Calculated properties

With GGA-PBEsol, we obtain for Al1 Ga1 O3 in R3m a volume of 9.6 Å³ per atom.
With PET-MAD-S 1.6 (machine-learned potential), we obtain for Al1 Ga1 Se3 in C2/m a volume of 22.5 Å³ per atom.